Simulation summary

1. α-cristobalite SiO2(101) with 4.9 single silanols per nm², etch step (*O)2Si(OH)2 + H3PO4(g) → (*O)Si(OH)2(OPO(OH)2) + *OH (H3PO4 breaking the Si-O back bond; once the site has reacted with 1 H2O), 1.63 nm² cell: rev-vdW-DF2//r2SCAN+rVV10 (remark: r2SCAN+rVV10 missed its lab check on barriers; a higher saddle may lie on the way; the saddle may be that of another motion) activation barrier (from the adsorbed state) 1.29 eV, transition-state energy (relative to the separated reactants) -0.15 eV, reverse barrier 0.60 eV
2. *BHN(C(CH₃)(NCH₃))(CH₃) → *BN(C(CH₃)(NCH₃))(CH₃) + *H over Ir(111): RPBE//rev-vdW-DF2 (remark: not checked against measurements) reaction energy (each species adsorbed separately) -1.15 eV
3. an extra Ga atom in amorphous Al2O3, mean over cells' lowest sites: r2SCAN (remark: not checked against measurements; a learned potential made the glass; charge or spin leaves the guest in some cells) transition level above valence band (+1/0) 3.95 eV
4. TiN(111)/Hf₀.₅Zr₀.₅O₂ (orthorhombic)/TiN(111) + 5.6 O/nm², model's 15 O atoms bonded to three Ti and two Hf in the orthorhombic Hf0.5Zr0.5O2 in a stack: PBEsol on r2SCAN geometries (remark: atoms' shifts narrowly missed their lab check; one small model of the interface; the oxide has a head-to-head domain wall; the shift's zero is unsure by a few tenths of an eV) mean initial-state O 1s binding-energy shift (relative to the mean line 3 to 5.5 Å from the metal in the orthorhombic Hf0.5Zr0.5O2) 0.47 eV, lowest initial-state O 1s binding-energy shift (relative to the mean line 3 to 5.5 Å from the metal in the orthorhombic Hf0.5Zr0.5O2) 0.31 eV, highest initial-state O 1s binding-energy shift (relative to the mean line 3 to 5.5 Å from the metal in the orthorhombic Hf0.5Zr0.5O2) 0.64 eV
5. wurtzite GaN with Mg on 16.7% of the cation sites and Hf on 16.7% of the cation sites, stress-free, one quasi-random Ga32Mg8Hf8N48 cell: r2SCAN+rVV10 mean Bader charge of Ga 1.65 e, mean Bader charge of Mg 1.70 e, mean Bader charge of Hf 2.33 e, mean Bader charge of N -1.77 e
6. substitutional defect Mg_In in an unsupported InSe sheet one monolayer thick: HSE06 (remark: a lower bound, as the guest's own compounds aren't counted; not checked against measurements) formation energy when neutral (In-rich, with Mg from hcp Mg) 0.00 eV, formation energy when neutral (Se-rich, with Mg from hcp Mg) -1.29 eV
7. Cl substituting for Ru at the Σ3 (112)[1-10] symmetric tilt grain boundary in CsCl-type RuAl, 1.15 solute atoms per nm²: r2SCAN + Landauer transport (remark: this method missed its lab check on pure metals' clean boundaries; may not be converged) specific resistance added to the clean boundary's 0.35 fΩ m², specific resistance 1.01 fΩ m², mean electron reflection probability 57.8 %, Landauer conductance per area 0.5747 ×10¹⁵ S/m²
8. clean, 2×1-reconstructed (001) face of silicon, band of the symmetric Ge-Si stretch of SiH2 bonded to two Ge (one mode per cell) at the reacting site after the step SiH2(g) → SiH2* (at neighbouring atoms of two dimers in one row (bare Ge and bare Ge)), 2.4 nm² cell: rev-vdW-DF2 (remark: the product may have lower forms) mean length of the stretching bonds 2.471 Å